{"formula": "tetragonal MgF2", "case": "-1% biaxial strain in the (001) plane", "xc": "HSE06@PBE", "computed band-gap energy [eV]": 9.40, "observed": "unstrained MgF2 (P42/mnm): optical gap = 11.8 eV (single crystal)"}
{"formula": "InGa2AlS6", "sg": "Cm", "xc": "PBE0@PBE", "computed band-gap energy [eV]": 2.75}
{"formula": "HfVO4", "sg": "P-4m2, No. 115", "case": "at 20 GPa", "xc": "HSE", "computed band-gap energy [eV]": 1.22}
{"formula": "HfS2", "case": "isolated sheet", "xc": "GGA-PBE", "computed band-gap energy [eV]": 1.31}
{"formula": "SnSiTe", "sg": "P4/nmm, No. 129", "xc": "rVV10", "computed band-gap energy [eV]": 0.00}
{"formula": "ScCu2GaO4", "sg": "P-3m1, No. 164", "xc": "DFT-LDA", "computed band-gap energy [eV]": 1.13}
{"formula": "Pt3PdSi2", "sg": "Amm2", "case": "-1% biaxial strain in the (010) plane", "xc": "GGA-PBEsol", "computed band-gap energy [eV]": 0.00}
{"formula": "ZrS2", "case": "sheet, +2% uniaxial strain along a shortest lattice vector", "xc": "GGA-PBE", "computed band-gap energy [eV]": 1.21}